Q: What does DFT-r2SCAN give for Mg3ZnGa3 (space group C2/m)?
A: The mean Bader basin volume (Mg) is 7.3 Å³, the mean Bader basin volume (Zn) is 21.9 Å³ and the mean Bader basin volume (Ga) is 29.6 Å³.

Q: What does DFT-r2SCAN give for Sn7Co5 (space group I4mm, #107)?
A: The log moment slope with log volume is 5.11 and the hydrostatic bulk modulus is 97.7 GPa.

Task: estimate the DFT-HSE06 result for NiAgK2Br6 (space group I4/m, #87).
Answer: calculated least direct gap 0.52 eV

Q: What does r²SCAN+rVV10 give for SnCdCu2Te3Se (space group Cm, #8)?
A: The bulk modulus is 54 GPa.

Task: estimate the DFT-r2SCAN result for La4AgGa3 (space group P4/mmm).
Answer: interband ε2 (3 eV) 10 and interband ε2 (5 eV) 6.7

Q: What does DFT-r2SCAN give for BaAsF7 (space group P-1, #2)?
A: The gap slope with pressure is -73.6 meV/GPa, the calculated gap slope with log volume is 2.20 eV, the calculated least direct gap slope with log volume is 2.20 eV and the hydrostatic bulk modulus is 29.9 GPa.

Q: What does DFT-r2SCAN give for Nb5Si3N (space group P6_3/mcm, #193)?
A: The interband ε2 (0.5 eV) is 89, the interband ε2 (0.75 eV) is 67, the interband ε2 (1 eV) is 46, the interband ε2 (1.25 eV) is 39, the interband ε2 (1.5 eV) is 31 and the interband ε2 (2 eV) is 21.

Task: estimate the r²SCAN+U result for CaMnTi8P12O48 (space group R-3, #148).
Answer: volume 12.8 Å³ per atom

Task: estimate the DFT-r2SCAN result for Pd5Fe2 (space group C2/c, #15).
Answer: shear modulus 50.5 GPa, Young's modulus 138 GPa, Poisson ratio 0.37, density 10.6 g/cm³, hydrostatic bulk modulus 174 GPa and universal anisotropy index 0.71

Q: What does DFT-r2SCAN give for ErV2Ga4 (space group I4/mmm) (remark: 4f moments left out)?
A: The log moment slope with log volume is 2.21 and the hydrostatic bulk modulus is 103 GPa.

Q: What does DFT-r2SCAN give for C8H7N3O3S (space group P-1, #2)?
A: The r2SCAN gap without the coupling is 2.31 eV.

Task: estimate the DFT-r2SCAN result for SnZr3N2 (space group P6_3/mmc, #194).
Answer: formation energy -1.46 eV per atom